Ti6AuGa [Pm-3] / DFT (r2SCAN) / avg. Bader charge (Ti) 0.72 e / avg. Bader charge (Au) -2.55 e / avg. Bader charge (Ga) -1.75 e